Calculated properties

Q: What does DFT-PBEsol give for a neutral vacant Pt site in intermetallic VCo2Pt [No. 166] (36 atoms/cell) (remark: doubtful)?
A: The density of electronic states g(E) within roughly 0.4 eV on either side of the Fermi level is 0.800 states/eV per atom, the spin polarization ratio near the Fermi energy is -29.60 %, the total magnetic moment per cell is 8.098 Bohr magnetons and the largest single-site spin moment (m_max) is 0.847 Bohr magnetons.